First-principles data

Crystal	Case	Theory	Remark	Result
Br + Kr system (two neutral atoms in free space)	lowest state found, head-on (180° c.m. scattering), c.m. energies	scalar-relativistic MP2	not checked against measurements	r_min(E = 1 eV) 2.411 Å; r_min(E = 3 eV) 2.122 Å; r_min(E = 10 eV) 1.784 Å; r_min(E = 30 eV) 1.457 Å; r_min(E = 100 eV) 1.136 Å; r_min(E = 300 eV) 0.859 Å
Y + Pd system (two neutral atoms in free space)	lowest state found, head-on (180° c.m. scattering), c.m. energies	scalar-relativistic MP2	not checked against measurements	r_min(E = 1000 eV) 0.676 Å; r_min(E = 3000 eV) 0.4783 Å
Cs + Pt system (two neutral atoms in free space)	lowest state found, head-on (180° c.m. scattering), c.m. energies	scalar-relativistic CCSD(T)	not checked against measurements; less sure, as one determinant describes the pair poorly	r_min(E = 1000 eV) 0.776 Å
As + Ru system (two neutral atoms in free space)	lowest state found, head-on (180° c.m. scattering), c.m. energies	scalar-relativistic Hartree-Fock	not checked against measurements	r_min(E = 3 eV) 1.874 Å; r_min(E = 10 eV) 1.626 Å; r_min(E = 30 eV) 1.384 Å; r_min(E = 100 eV) 1.117 Å; r_min(E = 300 eV) 0.870 Å; r_min(E = 1000 eV) 0.626 Å
an isolated pair of neutral B and I atoms	lowest electronic state found, head-on collision, by centre-of-mass energy	scalar-relativistic MP2	not checked against measurements	r_min(E = 1000 eV) 0.4107 Å; r_min(E = 3000 eV) 0.2577 Å
B + Mo system (two neutral atoms in free space)	lowest state found, head-on (180° c.m. scattering), c.m. energies	scalar-relativistic ωB97M-V	not checked against measurements	r_min(E = 1000 eV) 0.3789 Å; r_min(E = 3000 eV) 0.2359 Å
As + La system (two neutral atoms in free space)	lowest state found, head-on (180° c.m. scattering), c.m. energies	scalar-relativistic PBE0	not checked against measurements	r_min(E = 1 eV) 1.942 Å; r_min(E = 3 eV) 1.870 Å; r_min(E = 10 eV) 1.709 Å; r_min(E = 30 eV) 1.488 Å; r_min(E = 100 eV) 1.192 Å; r_min(E = 300 eV) 0.921 Å
Tc + Lu system (two neutral atoms in free space)	lowest state found, head-on (180° c.m. scattering), c.m. energies	scalar-relativistic CCSD(T)	not checked against measurements; less sure, as one determinant describes the pair poorly	r_min(E = 1 eV) 1.791 Å; r_min(E = 3 eV) 1.708 Å
N + Se system (two neutral atoms in free space)	lowest state found, head-on (180° c.m. scattering), c.m. energies	scalar-relativistic PBE0	not checked against measurements	r_min(E = 1000 eV) 0.3933 Å; r_min(E = 3000 eV) 0.2474 Å
Tc + Pt system (two neutral atoms in free space)	lowest state found, head-on (180° c.m. scattering), c.m. energies	scalar-relativistic LDA	not checked against measurements	r_min(E = 300 eV) 0.958 Å; r_min(E = 1000 eV) 0.729 Å; r_min(E = 3000 eV) 0.535 Å
an isolated pair of neutral As and Sb atoms	lowest electronic state found, head-on collision, by centre-of-mass energy	scalar-relativistic r²SCAN	not checked against measurements	r_min(E = 1000 eV) 0.660 Å; r_min(E = 3000 eV) 0.4682 Å
an isolated pair of neutral Rh and Os atoms	lowest electronic state found, head-on collision, by centre-of-mass energy	scalar-relativistic CCSD(T)	not checked against measurements; lacks spin-orbit coupling, which matters here	r_min(E = 1 eV) 1.787 Å; r_min(E = 3 eV) 1.712 Å; r_min(E = 10 eV) 1.566 Å; r_min(E = 30 eV) 1.393 Å; r_min(E = 100 eV) 1.171 Å
an isolated pair of neutral K and Re atoms	lowest electronic state found, head-on collision, by centre-of-mass energy	scalar-relativistic r²SCAN	not checked against measurements	r_min(E = 300 eV) 0.843 Å; r_min(E = 1000 eV) 0.609 Å; r_min(E = 3000 eV) 0.4318 Å
I + Ba system (two neutral atoms in free space)	lowest state found, head-on (180° c.m. scattering), c.m. energies	scalar-relativistic MP2	not checked against measurements	r_min(E = 3000 eV) 0.539 Å
Sb + Re system (two neutral atoms in free space)	lowest state found, head-on (180° c.m. scattering), c.m. energies	scalar-relativistic Hartree-Fock	not checked against measurements	r_min(E = 1000 eV) 0.750 Å; r_min(E = 3000 eV) 0.552 Å
an isolated pair of neutral Ne and Pt atoms	lowest electronic state found, head-on collision, by centre-of-mass energy	scalar-relativistic CCSD(T)	not checked against measurements; lacks spin-orbit coupling, which matters here	r_min(E = 1 eV) 1.974 Å; r_min(E = 3 eV) 1.688 Å; r_min(E = 10 eV) 1.438 Å; r_min(E = 30 eV) 1.218 Å; r_min(E = 100 eV) 0.969 Å